{"compound": "sublimation 1/2 Ga2(tBu)4(C2H4N)2(s) → GaC10H22N(g) (C2H4N has SMILES [CH-]=NC)", "system": "molecular crystal, space group P21/c, 2 formula units per primitive cell", "method": "r2SCAN-D4//rev-vdW-DF2", "remark": "the same calculation in rev-vdW-DF2 missed its lab check on differences between like compounds", "static sublimation energy (no vibrations) [kJ/mol]": 185.2, "sublimation enthalpy at 298 K (estimated as the static energy minus 2RT) [kJ/mol]": 180.2}